CH$_3$CHCHC* → CH$_2$CHCHC* + H* on the Al-terminated θ-CuAl$_2$(001) surface; r2SCAN+rVV10//rev-vdW-DF2 (remark: not checked against measurements); reaction energy with each species adsorbed separately 0.32 eV
SiH$_3$SiH$_2$SiH$_2$* dissociation to SiH$_2$SiH$_2$* and SiH$_3$* on the Si termination of ZrSi$_2$(021) (c < a < b setting); optB88-vdW//rev-vdW-DF2 (remark: not checked against measurements); reaction energy with each species adsorbed separately -1.49 eV